tetragonal Ta₃HfC₄ (P4/mmm, #123) / GGA-PBE / volume per atom: 11.5 Å³ per atom
AlB2-type YB₂ (P6/mmm, #191) / r²SCAN / ΔHf: -0.64 eV atom⁻¹